Simulation summary

MgCd2ZnTeSe3 in P1; DFT-PBEsol; ΔHf: -0.68 eV per atom
SnGe3O8 in P2, No. 3; DFT-PBEsol; ΔHf: -1.73 eV per atom
Mg2Cd3O5 (magnesium cadmium oxide) in Cm, No. 8; DFT-PBEsol; ΔHf: -1.67 eV per atom
ScGaO3 (scandium gallium oxide) in R-3, No. 148; DFT-PBEsol; ΔHf: -2.70 eV per atom
Bi4I3Br in Cm, No. 8; MACE-MPA-0+D3(BJ) (machine-learned potential); ΔHf: -0.57 eV per atom
MgCdSe2 (magnesium cadmium selenide) in R3m, No. 160; DFT-PBEsol (remark: doubtful: it includes the strain energy of another functional's geometry); ΔHf: -0.88 eV per atom
YNbSe4 (yttrium niobium selenide) in P2/m, No. 10; PBE+D3(BJ); ΔHf: -1.11 eV per atom
WTeMoO9 in P3m1, No. 156; DFT-PBEsol; ΔHf: -1.67 eV per atom
Sr2Pb2BiAs2Cl3 in Cm, No. 8; DFT-PBE; ΔHf: -1.07 eV per atom
BaCl2 in P-62m; DFT (LDA) (remark: doubtful: it includes the strain energy of another functional's geometry); ΔHf: -2.80 eV per atom [measured: BaCl2 (Pnma): formation enthalpy -855 kJ/mol (298 K)]
In3Ga2As5 in Cm; PET-OMAD-S (machine-learned potential); ΔHf: -0.23 eV per atom
ReWS4 (rhenium tungsten sulfide) in Pm, No. 6, sheet, 1 layer; DFT-PBE (remark: doubtful: it includes the strain energy of another functional's geometry); ΔHf: -0.55 eV per atom
orthorhombic TiNiSi; PET-OMat-S (machine-learned potential); ΔHf: -0.82 eV per atom
In3Al3Sb5P in Cm, No. 8; PET-OMat-S+D3(BJ) (machine-learned potential); ΔHf: -0.07 eV per atom
Sc5GaN6 in C2/m; PET-MAD-S 1.6+D3(BJ) (machine-learned potential); ΔHf: -1.95 eV per atom
La2CdSnO6 (lanthanum cadmium tin oxide) in P2_1/c, No. 14; MACE-MPA-0+D3(BJ) (machine-learned potential); ΔHf: -2.66 eV per atom
PbSnI6 (lead tin iodide) in R3, No. 146; PBE+D3; ΔHf: -0.76 eV per atom
tetradymite-type Sb2SeTe2 in R-3m, No. 166, sheet, 1 layer; r²SCAN+D4 (remark: doubtful: it includes the strain energy of another functional's geometry); ΔHf: -0.15 eV per atom
TiVGe2Si2 in F222; MACE-MPA-0 (machine-learned potential); ΔHf: -0.38 eV per atom
Ba2Ti2S5O in I4/mmm; MACE-MPA-0 (machine-learned potential); ΔHf: -1.89 eV per atom
GeSiO4 in P21/c; DFT-PBEsol; ΔHf: -2.23 eV per atom
In4GaP2As3 in Imm2; PBE+D3 (remark: doubtful: it includes the strain energy of another functional's geometry); ΔHf: -0.26 eV per atom
dirubidium carbonate (Rb2CO3) in P6_3/mcm, No. 193; MACE-MPA-0 (machine-learned potential); ΔHf: -1.83 eV per atom [measured: Rb2CO3 (P21/c): formation enthalpy -273.22 kcal/mol (298 K)]
α-CV2; DFT-PBE; ΔHf: -0.54 eV per atom [measured: CV2 (phase not stated): formation enthalpy -147.28 kJ/mol (298 K)]